| crystal | space group | case | theory | remark | result |
|---|---|---|---|---|---|
| uncoated θ-TaN(0001) whose outermost layer is Ta | - | ordered monolayer of the carboxylic acid C9H18O2 (R-COOH → RCOO* + ½ H2, R = octyl) | rev-vdW-DF2 | not checked against measurements; the uncoated surface has a lower, rebuilt form; a small difference, which magnifies errors; at one density or more, a carboxylate has bent over, and binds through its carbon too | ΔE_rxn per additional molecule for a coverage change from 3.84 to 4.48 nm⁻² (exothermic if negative) -3.0 eV; ΔE_rxn per additional molecule for a coverage change from 4.48 to 5.38 nm⁻² (exothermic if negative) -1.7 eV |
| amorphous ternary oxide containing gallium and zinc in a mole ratio of 5 to 1 | - | Ga atom (bonded to 4 O at 1.84 to 1.96 Å), pristine structure from quench run 4 | HSE06 on r2SCAN geometries | such values missed their lab check; a learned potential made the glass | ⁷¹Ga quadrupolar coupling constant C_Q 31.6 MHz |
| BCl3/β-Si3N4(10-10) adsorption system, bare surface | - | not dissociated, surface concentration 0.76E14 cm-2 | ωB97M-V//r2SCAN+rVV10 | not checked against measurements; at best metastable, as a reacted form is lower in r2SCAN+rVV10; a bond of the surface opens | E_ads (negative for stable adsorption) -1.23 eV |
| one H substituting for O in amorphous SnO2 | - | mean over 8 sites with 3 Sn around the site, Fermi level at the conduction band minimum, against ½O2 and ½H2 | hybrid DFT (HSE06) | a learned potential made the glass; not checked against measurements; some of its traps are shallow in r2SCAN, and may ionise in a larger cell; at some sites another trap is over 1 eV lower | defect formation energy, q = -1 4.57 eV |
| pristine Ru(0001) slab | - | band of the antisymmetric deformation of CH3 bonded to C (mixed with the C-O stretch of O bonded to C and Ru; bend of CH bonded to two C and Ru; the 2nd highest in wavenumber of 3 such; one mode per cell) at the reacting site after the step Cu(acac)2 → Cu(acac)* + acac*, lateral cell size 1.0 nm² | r2SCAN+rVV10 | the product may have lower forms | weight of the assigned motion in the band 23 % |
| gas-phase reaction LaCp2Ph → LaCp2 + Ph | - | - | a collision-limit estimate on PBE0-D3(BJ) | not checked against measurements | log₁₀ of the upper-bound high-pressure-limit rate coefficient in s⁻¹ at 200 °C -14.9; log₁₀ of the upper-bound high-pressure-limit rate coefficient in s⁻¹ at 300 °C -8.8; log₁₀ of the upper-bound high-pressure-limit rate coefficient in s⁻¹ at 400 °C -4.6 |
| defective rutile TiO2 with 4 Ti substituted by V and 1 additional Ti atom removed in a cell of 16 formula units | - | stress-free C2 cell, most stable atomic arrangement found, axes from the ideal rutile unit cell (a ≤ b) | r2SCAN+rVV10 | not checked against measurements | lattice parameter a 4.569 Å; b-axis lattice constant 4.569 Å; c 2.934 Å; volume per formula unit 30.62 Å³; maximum lattice angle deviation from 90° 0.2 ° |
| missing oxygen atom near the interface of o-HfO2(100) on a-Al2O3 | - | site bonded to 1 Al and 2 Hf, 0.8 Å on the orthorhombic HfO2 side of interface 1 | hybrid DFT (HSE06) | one site in one model | net spin moment of the cell at charge -1 1 μB; d_min(Al-Hf) across the vacancy, q = -1 2.89 Å; largest atomic Hirshfeld spin population, on Hf, charge state -1 0.29 μB |
| the aqueous cleavage of the Hf-O bond of Hf(OH)3-OHf(OH)3 (a cluster model of HfO2) by F⁻ | - | 4 further explicit waters, etchant at 1 mol/L, a path on which the metal first binds the new group | r2SCAN-D4/SMD//B3LYP-D4 | this method missed its lab check; the change with temperature is unreliable; the metal has fewer neighbors than in many solids, so may react far more easily than its film; the metal may hold too few waters; ωB97M-V's barriers on metals are below measured ones; forms with a further bridge, which can be much lower, were left out | decadic logarithm of the Eyring–Polanyi rate per bond in s⁻¹ at 80 °C with etchant at 1 mol dm⁻³ 5.1 |
| an As dangling bond (backed by two Ga) with added NH2 near the interface of Al2O3 on As-terminated GaAs(001) | - | 0.7 Å into the GaAs from interface 1, the upper As-terminated (001) face of GaAs against Al2O3 | hybrid DFT (HSE06) | one site in one model; the site was built around H, so may be tight; a lower structure may be missing; the passivant also bonds to other atoms; a nearby site is lower; a lower state of another sort isn't counted; not checked against measurements | passivation reaction energy (negative = exothermic) with N2 and H2 molecules as reservoirs, EF at mid-gap of GaAs -0.79 eV; ΔEr of passivation by NH3 releasing 1/2 H2 (ΔEr < 0 exothermic), EF = midgap of GaAs 0.32 eV |
| Ge(100)-(2×1), with one H on each dimer atom | - | etch step (*Ge)GeI3 → *GeI + GeI2(g) (GeI2 leaving; once the site has reacted with 2 HI), 1.28 nm² cell | HSE06-D3(BJ)//r2SCAN+rVV10 | r2SCAN+rVV10 missed its lab check on barriers | activation energy 0.57 eV; largest forward energy span between any two states of the reaction profile, including desorption 1.32 eV |
| amorphous ternary oxide containing gallium and zinc in a mole ratio of 1 to 2 | - | H atom (of a hydroxyl; nearest O at 0.974 and 2.06 Å; its O has Zn at 2.00 Å (which has 5 O), Zn at 2.03 Å (4 O)) at interstitial H (charge -1; as a hydroxyl; nearest metals Zn at 2.4 Å, Zn at 2.4 Å, Zn at 2.7 Å, Zn at 2.9 Å and Ga at 3.3 Å) | LAK on r2SCAN geometries | such values missed their lab check, which had only other elements; a learned potential made the glass; metals trap two of the electrons, and in HSE06 such forms are almost never as stable as charge +1; includes a lasting rearrangement of the glass | ²H C_Q 0.270 MHz; asymmetry parameter η of the electric field gradient tensor 0.10 |
| SiCl4* → SiCl3* + Cl* step on Si-terminated CoSi2(111) at a CH2CHCH2 precoverage of 6.3 nm⁻² | - | simulation cell of 1.12 nm² in the surface plane | RPBE//rev-vdW-DF2 | the barrier may be too high, as the path starts above the reactants' lowest state; the surface itself rearranges; the layer rearranges into a higher form than its reference, and a lower one may exist; the search may have missed a lower arrangement of the layer; the barrier may be too low, as DFT didn't follow the whole path | apparent activation barrier, referenced to the gas-phase reactant 3.41 eV |
| Si(100)-(2×1), with one Br on each dimer atom, after replacing 5.1 Br per nm² by F | - | reaction Br(surface) + 1/2 F2(g) → F(surface) + 1/2 Br2(g), 1.18 nm² cell | HSE06//r2SCAN+rVV10 | r2SCAN+rVV10 missed its lab check on metals | mean reaction energy between zero coverage and this coverage -2.54 eV |
| gas-phase protolysis Pt(CH3)Cp(OH)2 + H2O → PtCp(OH)3 + CH4 | - | - | transition-state theory with Eckart tunneling on PBE0-D3(BJ)//ωB97X-D3(BJ) | the same calculation in ωB97M-V missed its lab check on rates | base-10 logarithm of the limiting high-pressure rate constant k∞ in cm³ molecule⁻¹ s⁻¹ at 100 °C -40.2; base-10 logarithm of the limiting high-pressure rate constant k∞ in cm³ molecule⁻¹ s⁻¹ at 200 °C -34.8; base-10 logarithm of the limiting high-pressure rate constant k∞ in cm³ molecule⁻¹ s⁻¹ at 300 °C -31.2; base-10 logarithm of the limiting high-pressure rate constant k∞ in cm³ molecule⁻¹ s⁻¹ at 400 °C -28.6 |
| the reaction Co(Me-amd)2* → Co(CH3NC(CH3)NCH2)(Me-amd)* + H* on Co/Si-terminated CoSi(100) precovered with 2.6 Me-amd per nm² | - | 1.56 nm² cell, Me-amd: N,N'-dimethylacetamidinate | rev-vdW-DF2 | this method missed its lab check on clean surfaces' barriers; the surface itself rearranges; the layer rearranges into a higher form than its reference, and a lower one may exist | ETS − EIS, with the adsorbed reactant as initial state 0.67 eV |
| the aqueous cleavage of the Si-O bond of Si(OH)3-OC(O)CH3 (a cluster model of deposited SiO2) by acid hydrolysis with H3O⁺ | - | 3 further explicit waters, etchant at 1 mol/L, associative path | ωB97M-V/SMD//B3LYP-D4 | this method missed its lab check; probably too high, as the hydronium must stay beside the bond | G(reactant complex) − G(separated reactants) at 25 °C 26.2 kJ mol⁻¹; ΔG_TS1 relative to the sum of the isolated reactants (Si–O bond making, T = 25 °C) 59.9 kJ mol⁻¹; free energy ΔG of the reaction intermediate referenced to infinitely separated reactants (adduct, 25 °C) 47.2 kJ mol⁻¹; relative Gibbs energy of TS2 (Si-O cleavage and H transfer, 25 °C, separated reactants = 0) 50.2 kJ mol⁻¹; relative free energy of the product complex (PC) at 25 °C, with the sum of the isolated reactants set to zero 19.8 kJ mol⁻¹ |
| β-Ga2O3 | C2/m | Sn on Ga's site next to a vacancy of O, on the Ga site with 6 O neighbours at a mean 2.00 Å and the O site with 4 Ga neighbours at a mean 2.01 Å, net spin 1 μB at charge +2 and 0 μB at charge +1, in a metastable form at charge +2 and +1 | hybrid DFT (HSE06) | one charge is never the lowest (negative U); the pair isn't bound at some charges | configuration-coordinate difference ΔQ between the q = +2 and q = +1 equilibrium geometries 4.24 amu^½ Å; peak atomic displacement for the +2/+1 charge-state pair 0.34 Å |
| an α-In2Se3-type monolayer of Ga2SSe2 (S-Ga-Se-Ga-Se from the bottom) | - | the polar form is the one with its fourfold metal below, in a form with the polarity reversed, on its own relaxed lattice | r2SCAN+rVV10 | not checked against measurements | energy relative to the polar phase 31.55 meV per 5-atom cell |
| underdense amorphous InGaZnO4 of density 5.24 g/cm³ | - | O atom (bonded to 2 Ga and 1 Zn; 3.85 Å from the defect) at interstitial H (charge +1; as a hydroxyl; nearest metals Ga at 2.4 Å, In at 2.6 Å, Zn at 2.7 Å, Ga at 2.9 Å and Zn at 3.4 Å) | DFT (r2SCAN) | not checked against measurements; a learned potential made the glass; without the cell's charged background, about 0.2 eV higher per unit of positive charge; with the core hole its sign may differ | initial-state O 1s core-level shift (CLS) from the mean O binding energy in the defect-free film -0.06 eV; defect-induced initial-state shift in the O 1s binding energy of the same atom 0.01 eV |
| Os | P63/mmc | free-standing 1.08 nm thick (0001) film, 5 atomic layers thick, top surface covered by an ordered chlorine overlayer at 7.7 atoms nm⁻², T = 300 K, current ∥ [1-100] | PBEsol + non-self-consistent spin-orbit coupling on rescaled r2SCAN geometries | not checked against measurements; the adsorbed atoms are so close that they probably repel and overlap | width-normalised Sharvin conductance GSh/W 16.4 G₀/nm; Sharvin conductance per unit cross section GSh/A 1.18 ×10¹⁵ S/m²; conductance per unit cross section relative to bulk in the ballistic limit 1.08; electrical conductivity normalized to the bulk value for the same constant relaxation time 0.722; ballistic conductance normalised by that of the bare film for the same transport direction 0.785 |
| amorphous ternary oxide containing indium and gallium in a mole ratio of 1 to 5 | - | In atom (neighbours O at 2.06, 2.13 and 2.19 Å; nearest metal Ga at 3.12 Å; 2.06 Å from the defect) with the most spin in its sphere at an O vacancy (charge +1; the missing O was bonded to 1 In and 2 Ga; nearest metals In at 2.1 Å, Ga at 2.2 Å, Ga at 2.4 Å, Ga at 2.8 Å and Ga at 2.8 Å) | LAK on r2SCAN geometries | not checked against measurements; a learned potential made the glass; the isotropic part lacks core polarization; this form is never the stable one in HSE06 | isotropic hyperfine parameter a for In-115 6928 MHz; ¹¹⁵In hyperfine coupling tensor principal component (smallest in magnitude) 6838 MHz; principal value of A(¹¹⁵In) with the second-largest magnitude 6840 MHz; ¹¹⁵In A-tensor principal value (largest by absolute value) 7105 MHz |
| Cl dopant at the O site of amorphous In-Ga-O with cation ratio In:Ga = 1:2 | - | in place of an O atom that had two Ga neighbors at 1.94 and 1.97 Å and one In neighbor at 2.19 Å | hybrid DFT (HSE06) | a learned potential made the glass; not checked against measurements; one site in one model | O vacancy filling energy relative to ½Cl2 (q = +2 empty, q = +1 filled, EF at the CBM, negative if exothermic) -1.23 eV |
| amorphous ternary oxide containing indium and zinc in a mole ratio of 1 to 5 | - | O atom (bonded to 4 Zn; 2.70 Å from the defect) at interstitial H (charge -1; as H on metal; nearest metals Zn at 1.7 Å, Zn at 1.7 Å, Zn at 1.9 Å, Zn at 3.1 Å and Zn at 3.2 Å) | HSE06 on r2SCAN geometries | such values missed their lab check; a learned potential made the glass; usually not the lowest form at this charge; the sign means little, as η is near 1 | ¹⁷O quadrupolar coupling constant C_Q 2.47 MHz |
| gaseous As(NEt2)2(OH) | - | name: bis(diethylamino)(hydroxy)arsine | binary-encounter-Bethe (BEB) theory on Hartree-Fock orbitals with an ωB97M-V threshold | not checked against measurements | ionization rate constant Kiz for Maxwellian electrons at Te = 2 eV 8e-16 m³/s; ionization rate constant Kiz for Maxwellian electrons at Te = 3 eV 5.6e-15 m³/s; ionization rate constant Kiz for Maxwellian electrons at Te = 5 eV 3.6e-14 m³/s; ionization rate constant Kiz for Maxwellian electrons at Te = 10 eV 1.9e-13 m³/s |
| pristine (111) facet of Ag | - | ordered monolayer of the phosphonic acid C10H6F17O3P (R-PO(OH)2 → RPO3* + H2, R = 1H,1H,2H,2H-perfluorodecyl), areal density 2.78 nm⁻², 1-molecule supercell | rev-vdW-DF2 | this kind of calculation missed its lab check | film thickness from the topmost atom of the uncoated substrate to the topmost atom of the monolayer, ignoring hydrogen 12.8 Å |
| ZrSiO4 | I41/amd | N on O's site next to P on Si's site, charge +1, spin 1/2, about Cs symmetry, nucleus: O with 1 P at 1.54 Å and 2 Zr at 2.24 to 2.37 Å, 2.65 Å from the atom with the most spin, mean of 2 alike | r2SCAN on HSE06 geometries | - | ¹⁷O CQ -5.10 MHz; N↑ − N↓ in the atom's Voronoi cell 0.032 electrons |
| hydrogen loss from adsorbed SiH2Cl (SiH2Cl* → SiHCl* + H*) on the Si/Ti-terminated C54-TiSi2(131) slab with bulk axes a < b < c | - | - | harmonic transition-state theory on rev-vdW-DF2 | this method missed its lab check on barriers | log10(kf/s⁻¹) at 200 °C 10.2; log10(kf/s⁻¹) at 300 °C 10.8; log10(kf/s⁻¹) at 400 °C 11.2; log10 of the reverse rate constant in s⁻¹ at 300 °C, per site at unit coverages 8.0 |
| 3C-SiC (F-43m) with Mg on 1.56% of the Si sites (7.6×10²⁰ cm⁻³) | - | periodic array of neutral dopants, at the undoped r2SCAN lattice, no spin-orbit coupling | TASK on r2SCAN geometries | not checked against measurements; a negative gap means that bands overlap | calculated eigenvalue gap between occupied and empty bands of the doped system on the k-mesh used -0.131 eV |
| Si0.5Ge0.5(100) with Si–OH and Ge–H on every dimer, alternating sides along the dimer row | - | surface O atom (bonded to Si, and to In of the adsorbate; level with the adsorbate-free surface's top heavy atom) beside the adsorbed product of the step O-H* + InMe3 → O-InMe2* + CH4, 0.82 nm⁻² coverage | r2SCAN on r2SCAN+rVV10 geometries | one random arrangement of the alloy; the product may have lower forms | net Bader charge of the oxygen atom in the ground state -1.49 e; Bader charge on O in the core-hole state, including the charge of the hole -0.89 e |
| the gas-phase protolysis Sn(CH3)Cl3 + HCl → SnCl4 + CH4 | - | - | ωB97X-D3(BJ) | - | length of the first reactant's tin–carbon bond undergoing reaction 2.10 Å; MBO(Sn–C) for the reacting bond in the first reactant 1.08; q_Hirshfeld(Sn) in the first reactant 0.56 e; bond distance d(H–Cl) (reactant 2, reacting bond) 1.28 Å; Mayer bond order of the reacting H-Cl bond in the second reactant 0.99 |
| CH2NN(a) → CH2(a) + N2(a) on the platinum (111) surface | - | - | r2SCAN+rVV10//rev-vdW-DF2 | the same calculation in rev-vdW-DF2 missed its lab check | ETS − EIS, with the adsorbed reactant as initial state 0.42 eV |